Formula & Case & Theory & Remark & Eb/n relative to isolated adatoms (positive = attractive) [eV] & Adatom detachment energy (one atom, final state an isolated adatom) [eV] & Energy per atom relative to the bulk metal [eV] & Average binding energy per atom of the supported cluster, free-atom reference (positive = bound) [eV] \\
\hline
Cu3 cluster adsorbed on clean TiN(100) & lowest total energy among the structures sampled, no cluster-surface reaction & RPBE & the same calculation in r2SCAN+rVV10 missed its lab check & 0.51 & 0.80 & 1.23 & 1.81 \\